{"formula": "tetragonal Sr2Ir2GaSi", "sg": "No. 99", "case": "lattice fixed to that of Sr2Ir2GaGe", "xc": "DFT-HSE06", "calculated band gap [eV]": 0.0}
{"formula": "rhombohedral Y2Zr3Zn2", "sg": "No. 160", "xc": "DFT-HSE06", "calculated band gap [eV]": 0.0}
{"formula": "orthorhombic HCoO2", "sg": "No. 36", "xc": "RS-DDH", "calculated band gap [eV]": 2.8}
{"formula": "Cs2CuAuO4", "sg": "Amm2", "xc": "r2SCAN+rVV10", "calculated band gap [eV]": 1.0}